Simulation summary

1. SrH2S2 (P-3m1), sheet, 4 layers: DFT-LDA computed VBM–CBM gap 3.40 eV
2. Al₂SnI₆ (aluminum tin iodide) (R3, rhombohedral): GW (G0W0@PBEsol) computed VBM–CBM gap 3.24 eV
3. Ba3MgAg2 (P4/mmm), neutral Ag vacancy, 24-atom cell, from the pure elements: HSE06 hybrid DFT (remark: doubtful: it includes the strain energy of another functional's geometry) E_form 0.56 eV
4. RuCl2Br (Cc), neutral Cl vacancy (site 1 of 2), 32-atom cell: r2SCAN meta-GGA density of states N(E) averaged over approximately E_F ± 0.4 eV 0.629 states/eV per atom
5. Ta₂Pd intermetallic (Fmmm, orthorhombic), (001)-oriented surface, 12.8 Å film: HSE06 hybrid DFT density of states N(E) averaged over approximately E_F ± 0.2 eV 0.814 states/eV per atom
6. C₄N₃OTi₈ (R3̄m, rhombohedral), neutral interstitial oxygen (Oᵢ), 32-atom cell, from the pure elements: DFT-LDA (remark: doubtful: it includes the strain energy of another functional's geometry) E_form 0.65 eV
7. Ni₂InTe (nickel indium telluride) (Pbcm, orthorhombic), (010)-oriented surface, 10.2 Å film: r2SCAN meta-GGA computed VBM–CBM gap 0.00 eV
8. Hf₄MoPd₃ intermetallic (P4/mmm, tetragonal), (110)-oriented surface, 6.9 Å film: DFT (PBEsol) (remark: doubtful) density of states N(E) averaged over approximately E_F ± 0.2 eV 1.136 states/eV per atom